Calculated properties

Q: What does r²SCAN molecular dynamics give for one impact of a neutral 25 eV He atom on initially adsorbate-free p(2×2) asymmetric-dimer Si(100) slab with F added at an areal density of 13.5 nm⁻² (projectile launched perpendicular to the surface, aimed to miss fluorine at height 1.0 Å by 0.72 Å and silicon at depth 0.2 Å by 1.81 Å, 0 K substrate, negative depths lie above the highest host atom) (remark: one trajectory, not a mean)?
A: The distance from the projectile to its nearest atom (at 12.9 fs) is 1.35 Å, the distance from the projectile to its nearest atom (at 15.1 fs) is 1.33 Å, the distance from the projectile to its nearest atom (at 24 fs) is 0.96 Å, the distance from the projectile to its nearest atom (at 25.1 fs) is 1.01 Å, the distance from the projectile to its nearest atom (at 43.9 fs) is 1.40 Å and the distance from the projectile to its nearest atom (at 58.9 fs) is 1.63 Å.